Calculated properties

Crystal, Symmetry, System, Theory, Surface energy per unit area [J/m^2]
BiAg3Se4, #121, (110) face, r2SCAN+rVV10, 0.36
AlNb3C2, #194, (20-21) face, LDA, 2.62